DFT results

Formula & Case & Method & Remark & Molar sublimation enthalpy Δ_subH_m(298 K) [kJ mol⁻¹] \\
\hline
FeRu2(CO)12 crystal & molecular crystal, space group Aea2, 4 formula units per primitive cell & PBE0-D4//rev-vdW-DF2 & the same calculation in rev-vdW-DF2 missed its lab check on differences between like compounds & 97.3 \\